Calculated properties

HSE12s run on PtAg7 (space group Fm-3m) finished: density of states within about 0.4 eV of the Fermi level = 0.202 states/eV per atom
LDA run on WVO4 (space group P-42_1m), niobium substitutional on tungsten, 12.5% Nb finished: density of states within about 0.4 eV of the Fermi level = 0.584 states/eV per atom, spin polarisation near the Fermi level = 26.62 %, largest spin moment on one atom = 1.826 μB
LDA run on Zr7TiN8 (space group P4/mmm), neutral interstitial hydrogen atom, 32-atom cell finished: density of states within about 0.4 eV of the Fermi level = 0.337 states/eV per atom
rMS-RPBEl run on LaPdGeP (space group P4/nmm), neutral vacant phosphorus site, 32-atom cell finished: density of states within about 0.4 eV of the Fermi level = 0.505 states/eV per atom
optB88-vdW run on Sr2Pt3ZnGe4 (space group P-4m2), cobalt substitutional on platinum (4-fold site), 16.7% Co finished: density of states within about 0.4 eV of the Fermi level = 0.519 states/eV per atom
HSE run on V10Co (space group C2/m) finished: density of states within about 0.4 eV of the Fermi level = 0.887 states/eV per atom
LDA run on Nb2Mo2CN3 (space group P2/m) finished: density of states within about 0.4 eV of the Fermi level = 0.288 states/eV per atom
LDA run on Y3AsTe2 (space group P-3m1) finished: density of states within about 0.4 eV of the Fermi level = 0.508 states/eV per atom
r²SCAN run on WPt14Pd (space group P4/mmm) finished: density of states within about 0.4 eV of the Fermi level = 1.148 states/eV per atom
LDA run on Sr2AgB2S6 (space group C2/m) finished: density of states within about 0.4 eV of the Fermi level = 0.175 states/eV per atom
LDA run on TiGaF6 (space group R-3) finished: density of states within about 0.4 eV of the Fermi level = 0.518 states/eV per atom, spin polarisation near the Fermi level = 96.85 %, largest spin moment on one atom = 0.880 μB
GGA-PBEsol run on Ca3Pd2 (space group P4/mbm), neutral vacant palladium site, 30-atom cell finished: density of states within about 0.4 eV of the Fermi level = 0.487 states/eV per atom
GGA-PBEsol run on HfNi2Si2 (space group I4/mmm), antimony substitutional on nickel, 1 in 10 finished: density of states within about 0.4 eV of the Fermi level = 0.392 states/eV per atom
GGA-PBEsol run on Co8Fe3Ru3Ni2 (space group Fmm2) finished: density of states within about 0.4 eV of the Fermi level = 1.472 states/eV per atom, spin polarisation near the Fermi level = -5.18 %, largest spin moment on one atom = 2.482 μB
GGA-PBEsol run on Nb3VB4 (space group Pc) finished: density of states within about 0.4 eV of the Fermi level = 0.303 states/eV per atom, energy of mixing from VB and NbB in the I41/amd structure = 44.86 meV/atom
SG4 run on W3B2 (space group P4/mbm) finished: density of states within about 0.4 eV of the Fermi level = 0.435 states/eV per atom